Computed values

Crystal	Space group	System	Method	Remark	Result
the first intermediate in the aqueous cleavage of the Si-O bond of Si(OSiH3)2(OH)-OSiH3 (a cluster model of SiO2) by HF with H3PO4	-	3 further explicit waters, etchant at 1 mol/L, its parts already together, associative path; at this point: adduct	B3LYP-D4/C-PCM	-	Si-O distance (bond to the leaving group) 1.764 Å; Si-F distance (new bond) 1.752 Å; angle between the new bond and the bond to the leaving group 177 degrees
Be + Be system (two neutral atoms in free space)	-	for the lowest-energy unrestricted determinant found	scalar-relativistic ωB97M-V	unlike r2SCAN's	net number of unpaired spins (1.8 Å apart) 0.00
adsorbed cyclo-C(CH₂CH₃)CH₂CH₂CH₂CHCH on the (0001) surface of ruthenium	-	-	rev-vdW-DF2	this method missed its lab check	formation energy (against CH4(g) and H2(g)) 4.76 eV
gas-phase oxidative addition Ru(chd)(CO)2 + H2O → RuH(chd)(OH)(CO)2	-	chd: 1,3-cyclohexadiene	transition-state theory with Eckart tunneling on PBE0-D3(BJ)//ωB97X-D3(BJ)	the same calculation in ωB97M-V missed its lab check on rates; part of the path wasn't followed, so the barrier may be higher; may be far slower at low pressure	log10 of the rate constant in cm³ molecule⁻¹ s⁻¹ (100 °C, high-pressure limit) -28.4; log10 of the rate constant in cm³ molecule⁻¹ s⁻¹ (200 °C, high-pressure limit) -25.3; log10 of the rate constant in cm³ molecule⁻¹ s⁻¹ (300 °C, high-pressure limit) -23.3; log10 of the rate constant in cm³ molecule⁻¹ s⁻¹ (400 °C, high-pressure limit) -21.8
SiH₂I* → SiH₂* + I* on C49 TiSi₂(021) (Si-terminated, a < c < b setting)	-	-	optB88-vdW//rev-vdW-DF2	not checked against measurements	reaction energy (each species adsorbed separately) -0.41 eV
amorphous In-Ga-Zn-O (In:Ga:Zn = 2:1:3)	-	H atom (of a hydroxyl; nearest O at 0.984 and 1.78 Å; its O has Ga at 1.90 Å (which has 4 O), In at 2.61 Å (6 O)) at interstitial H (charge +1; as a hydroxyl; nearest metals Ga at 2.4 Å, In at 2.6 Å, In at 2.7 Å, In at 2.8 Å and In at 3.1 Å)	DFT (r2SCAN)	such values missed their lab check, which had only other elements; a learned potential made the glass	quadrupole coupling C_Q of ²H 0.231 MHz; field-gradient asymmetry η 0.08
AlAs	-	Mg_{Al}, defects of charge -1 at 1 × 10²⁰ cm⁻³, no scattering by free electrons or holes	HSE06 (partly with r2SCAN force constants) + T-matrix and Boltzmann transport	the same calculation in r2SCAN missed its lab check on dopants that give free carriers; the defect's scattering is probably a little low	mean phonon-defect scattering rate from the force-constant change alone (0.5 THz) 0.0091 ns⁻¹; mean phonon-defect scattering rate from the force-constant change alone (1 THz) 0.16 ns⁻¹; mean phonon-defect scattering rate from the force-constant change alone (1.5 THz) 1.2 ns⁻¹; mean phonon-defect scattering rate from the force-constant change alone (2 THz) 11 ns⁻¹; mean phonon-defect scattering rate from the force-constant change alone (3 THz) 58 ns⁻¹; mean phonon-defect scattering rate from the force-constant change alone (4 THz) 33 ns⁻¹
amorphous Si₃N₄ with F and NH surface densities of 4.3 and 4.3 nm⁻², respectively	-	(dimethylamino)trimethylsilane adsorbed, surface cell area 1.16 nm²	HSE06-D3(BJ)//r2SCAN+rVV10	not checked against measurements; one patch of a glass that a learned potential made; the slab has a lower form	molecular adsorption energy (negative if bound) -0.85 eV
low-density a-InGaZnO₄ model with ρ = 5.53 g·cm⁻³	-	O atom (bonded to 1 In and 3 Zn; 2.49 Å from the defect) at interstitial H (charge -1; as H on metal; nearest metals Zn at 1.6 Å, Zn at 1.7 Å, In at 2.3 Å, Ga at 3.3 Å and Zn at 3.5 Å)	DFT (r2SCAN)	such values missed their lab check; a learned potential made the glass; usually not the lowest form at this charge	quadrupole coupling C_Q of ¹⁷O -2.90 MHz; field-gradient asymmetry η 0.36
Zn	No. 194	1/3[1̄21̄0](101̄1) slip	LDA on r2SCAN geometries	not checked against measurements	unstable stacking fault energy (relaxed only along the normal) 599 mJ/m²
the aqueous cleavage of the Ge-O bond of Ge(OH)3-OGeH3 (a cluster model of GeO2) by HCl	-	3 further explicit waters, etchant at 1 mol/L, its parts already together, associative path	LC-ωPBE-D3(BJ)/SMD//B3LYP-D4	this method missed its lab check; the change with temperature is unreliable	log10 of the Eyring rate per bond in s⁻¹ (80 °C, 1 mol/L of preassociated etchant) 6.6
NiAl	No. 221	uniaxial tension along [111] superimposed on a constant hydrostatic tensile stress of 2 GPa, other stress components relaxed, stress and strain relative to the hydrostatic state	DFT (r2SCAN)	-	transverse strain (perpendicular to the load and to [1-10], at 1% tensile strain) -0.2 %; transverse strain (perpendicular to the load and to [1-10], at 2.5% tensile strain) -0.5 %; transverse strain (perpendicular to the load and to [1-10], at 5% tensile strain) -1.0 %; transverse strain (perpendicular to the load and to [1-10], at 7.5% tensile strain) -1.4 %; transverse strain (perpendicular to the load and to [1-10], at 10% tensile strain) -1.9 %
a-MoO₃ with 4.1 OH/nm² (Mo native oxide model)	-	reaction O-H* + Ru(tmm)(CO)3 → O-Ru(CO)3(tmm·H)* (Ru(tmm)(CO)3 = tricarbonyl(trimethylenemethane)ruthenium) at a full inhibitor layer of (dimethylamino)trimethylsilane (bound by SiMe3(NMe2) + H* → SiC3H9* + C2H7N; 2.7 per nm²), less one molecule per cell,, A = 1.46 nm², P = 10 Pa	transition-state theory on r2SCAN+rVV10	not checked against measurements; a structure isn't fully relaxed; from a constrained structure, not a true saddle; one patch of a glass that a learned potential made; the product can fall back, so it assumes a further step that takes 1 s; with estimated vibrations	log10 of the net rate per site in s⁻¹, ignoring competing reactions (150 °C) -3.1; log10 of the net rate per site in s⁻¹, ignoring competing reactions (250 °C) -5.1; log10 of the net rate per site in s⁻¹, ignoring competing reactions (350 °C) -6.4
dissociative ionization of gaseous NHBr₂ into NHBr + Br⁺ + 2 e⁻ by electron impact	-	-	PBE0-D3(BJ)//ωB97X-D3(BJ)	not checked against measurements	thermochemical threshold energy at 0 K 13.34 eV
a free-standing (101) film of 12 cation layers cut from polar orthorhombic (Pca21) ZrO2	-	polar axis c, bare, faces named by its polarization as cut	PBEsol on r2SCAN+rVV10 geometries	not checked against measurements; the film left that phase as it relaxed, and what it became depends on the search	excess energy per surface area (mean of both faces, relative to the crystal) 1.732 J/m²; energy relative to the bulk monoclinic (P21/c) phase 386.4 meV per cation; vacuum level at the polarization's positive face minus that at its negative face 0.01 eV
an isolated pair of neutral Tc and Cs atoms	-	lowest electronic state found, spin-unrestricted	scalar-relativistic ωB97M-V	unlike r2SCAN's	net number of unpaired spins (0.5 Å apart) 2; net number of unpaired spins (1.8 Å apart) 2; net number of unpaired spins (2 Å apart) 2; net number of unpaired spins (2.4 Å apart) 2
methylated silica glass (SiCOH) with equal numbers of methyl groups and Si atoms (simulation cell Si₂₂C₂₂O₃₃H₆₆)	-	reaction Si-CH3 + H2 → Si-H + CH4 of one molecule with one Si-CH3 bond, minimum over the sampled bonds of this type	PBE0-D3(BJ) on r2SCAN+rVV10 geometries	barely checked against measurements; the glass is a bond-switching model; probably about 0.2 eV too low, to judge by coupled cluster on molecules	transition-state energy (relative to the free gas and the empty glass) 2.81 eV
adsorption layer of CO on the molybdenum/nitrogen-terminated (001) facet of beta-phase Mo₂N	-	supercell area of 1.08 nm²	r2SCAN+rVV10//rev-vdW-DF2	not checked against measurements; the surface itself rearranges; a forced packing, past saturation	mean adsorption energy per adsorbate (negative if bound) (16.7 per nm²) -0.91 eV
amorphous In-Ga-Zn-O (In:Ga:Zn = 4:1:1)	-	O atom (bonded to 1 In, 1 Ga and 2 Zn at 1.92 to 2.18 Å), quenched structure 3, no defects	r2SCAN with semicore states	such values missed their lab check; a learned potential made the glass	quadrupole coupling C_Q of ¹⁷O -1.85 MHz
Ba₂Mg₁₇	No. 166	geometry optimized at the r²SCAN level	r2SCAN+SOC	-	mean Fermi velocity 4.81 ×10⁵ m/s
hydroxylated (101) surface of α-cristobalite SiO₂, 4.9 OH nm⁻², all single silanols	-	reaction O-GaMe2* + H2O + H2O → O-GaMe(OH)* + CH4 + H2O (co-reactant's ligand exchange; following O-H* + GaMe3 → O-GaMe2* + CH4; the grafted Ga is bonded to one O and one OH of the surface), 1.63 nm² supercell	transition-state theory on r2SCAN+rVV10	this method missed its lab check on barriers	log10 of the rate constant of crossing the barrier in s⁻¹ (from the adsorbed state, 100 °C) -1.5; log10 of the rate constant of crossing the barrier in s⁻¹ (from the adsorbed state, 200 °C) 1.5; log10 of the rate constant of crossing the barrier in s⁻¹ (from the adsorbed state, 300 °C) 3.4; log10 of the rate constant of crossing the barrier in s⁻¹ (from the adsorbed state, 400 °C) 4.8
heavily selenium-doped ZnO (P63mc, 2.78% of the oxygen replaced, 1.2×10²¹ dopant atoms/cm³)	-	neutral dopants arranged periodically, fixed undoped r2SCAN cell, without spin-orbit interaction	TASK on r2SCAN geometries	the same calculation in HSE06 missed its lab check	theoretical change in the band gap on doping (between the host-like band edges) -0.134 eV
Al-on-In substitutional defect near the amorphous HfO₂/amorphous In₂O₃ heterointerface	-	d_int = 3.0 Å (in a-In₂O₃, from interface #1)	HISS	one site in one model; shallow levels aren't counted	stable charge with the Fermi level at the VBM of amorphous In2O3 2 e; stable charge with the Fermi level at the CBM of amorphous In2O3 0.00 e
RuAl	No. 221	free-standing (111) slab, 1.12 nm thick,, 13-layer slab, Al-terminated on both sides	DFT (r2SCAN)	-	density of states at the Fermi level 0.979 states/(eV atom)
Ga₂O₃ in the amorphous state	-	O atom (neighbours Ga at 1.84 Å (which has 4 O), Ga at 1.87 Å (4 O), Ga at 2.22 Å (5 O); 2.76 Å from the defect) at an O vacancy holding one H (charge 0; as H on metal; the missing O was bonded to 3 Ga; nearest metals Ga at 1.8 Å, Ga at 2.0 Å, Ga at 2.1 Å, Ga at 3.2 Å and Ga at 3.4 Å)	LAK on r2SCAN geometries	a learned potential made the glass; this form is never the stable one in HSE06	net s spin on the atom (in its PAW sphere) 0.004 electrons; net p spin on the atom (in its PAW sphere) 0.030 electrons
gaseous FeF(CO)3⁻	-	triplet, anion of: tricarbonylfluoroiron	ωB97X-D3(BJ)	-	Hirshfeld charge on the Fe atom -0.03 e; Hirshfeld charge on the F atom -0.42 e; Hirshfeld charge on each carbonyl ligand -0.18 e; Hirshfeld spin population on the Fe atom 2.09; Hirshfeld spin population on the F atom 0.11; Hirshfeld spin population on each carbonyl ligand -0.07
1T-HfS₂	No. 164	Pᵢ	hybrid DFT (HSE06)	a lower state may be missing; the guest may have taken a host atom's site; this method missed its lab check	transition level above valence band (+3/-1) 1.50 eV; transition level below conduction band (+3/-1) 0.34 eV
CaIr₂Ge₂	No. 139	geometry optimized at the r²SCAN level	DFT-PBEsol	-	ballistic conductance per area (across the (001) plane) 0.485 ×10¹⁵ S/m²; ballistic conductance per area (across the (100) plane) 0.360 ×10¹⁵ S/m²; ballistic conductance per area (across the (110) plane) 0.346 ×10¹⁵ S/m²; ballistic conductance per area (across the (101) plane) 0.378 ×10¹⁵ S/m²; ballistic conductance per area (across the (111) plane) 0.357 ×10¹⁵ S/m²
isolated Rh adatom at the B-type step (triangular microfacet) on Cu(111)	-	-	DFT-PBEsol	the same calculation in r2SCAN+rVV10 missed its lab check on barriers; the adatom is metastable, as it's lower once it enters or rearranges the surface	hopping barrier on the upper terrace 0.071 eV; hopping barrier along the step's foot 0.441 eV; barrier for descending the step by a hop, from its upper edge 1.038 eV; Ehrlich-Schwoebel barrier by a hop (descent saddle less terrace saddle) 0.900 eV; barrier for descending the step by exchange, from its upper edge 0.013 eV; Ehrlich-Schwoebel barrier by exchange (descent saddle less terrace saddle) -0.126 eV
N on O's site in amorphous In-Ga-Zn oxide (In:Ga:Zn = 2:1:2)	-	at an O site originally bonded to Zn at 1.98 Å, In at 2.08 Å, In at 2.09 Å	DFT (r2SCAN)	a learned potential made the glass; not checked against measurements, and a related check on crystals missed; a single hole may be bound too weakly; one site in one model	effective correlation energy U 0.64 eV
180° polarization domain wall on (101̄0) in wurtzite-structure Al₀.₆₆₇Sc₀.₃₃₃N	-	IDB*-type inversion domain wall (zigzag), one random occupation of a 216-site cell	r2SCAN+rVV10	-	mean bond length of Al (inside a domain) 1.909 Å; mean bond length of Sc (inside a domain) 2.082 Å; mean bond length of Al (at the wall) 1.904 Å; mean bond length of Sc (at the wall) 2.102 Å
one H2 molecule on free-standing monolayer h-BN with a divacancy	-	-	HSE06-D3(BJ) on r2SCAN+rVV10 geometries	r2SCAN+rVV10 missed its lab check on the few such cases measured; the molecule can also react with the sheet	adsorption energy (in its physisorption well, negative if bound) -0.064 eV